First-principles data

- orthorhombic Eu-Pd-Bi compound EuPdBi in Pnma: DFT-r2SCAN net magnetization 0.00 Bohr magnetons per atom
- KNiIO6 in P312: DFT-r2SCAN net magnetization 0.00 Bohr magnetons per atom